Computed values

compound	case	theory	remark	result
Si(100)-(2×1):H with one H per dimer atom	reaction Mo(MeCp)(CO)2(NO) → MoC8H7NO3* (in which the surface's Si-Si bond parts; Mo(MeCp)(CO)2(NO) = dicarbonyl(methylcyclopentadienyl)(nitrosyl)molybdenum), 1.18 nm² cell, gas at 10 Pa	transition-state theory on rev-vdW-DF2//r2SCAN+rVV10	this method missed its lab check on sticking probabilities; a higher saddle may lie on the way; other bonds change too; with estimated vibrations	base-10 logarithm of the per-site net rate in s⁻¹ at 150 °C, assuming no competing reactions -24.9; base-10 logarithm of the per-site net rate in s⁻¹ at 250 °C, assuming no competing reactions -20.4; base-10 logarithm of the per-site net rate in s⁻¹ at 350 °C, assuming no competing reactions -17.3; base-10 logarithm of the per-site net rate in s⁻¹ at 450 °C, assuming no competing reactions -15.0
single Mo adatom on Mo(110) with 25% of the surface-layer atoms replaced by Mn	-	GGA-PBEsol	the added element's arrangement is assumed	minimum adatom–Mn distance in the ground-state adsorption geometry 2.16 Å; Δz from the clean surface's topmost atom, at the most stable binding site 1.52 Å; Bader charge at the most stable site -0.06 e; magnitude of the Hirshfeld atomic spin population N↑ − N↓ of the adatom at the minimum-energy site 0.01 Bohr magnetons
pristine RuAl(110)	Sn atom (bonded to 4 N, and to 2 Al and 2 Ru of the surface) of intact adsorbed Sn(NMe2)4, coverage 1.00 per nm²	PBEsol ΔSCF on r2SCAN+rVV10 geometries	not checked against measurements; partly dissociated, with a bond stretched by over 18%; at best metastable, as a reacted form is lower	core-level Sn 3d5/2 binding-energy shift (relative to Sn bonded to 4 N in gaseous Sn(NMe2)4, after adding the adsorbate-free surface's work function) -1.03 eV
H-containing (011) twin boundary of NiSi (structure type MnP, H in interstitial positions)	1.51 solute atoms per nm²	r2SCAN + Landauer transport	this method missed its lab check on pure metals' clean boundaries; may not be converged	RA_doped − RA_clean -0.010 fΩ m²; AR 1.83 fΩ m²; mean probability of electron backscattering at the interface 50.8 %; G/A (Landauer) 0.2773 ×10¹⁵ S/m²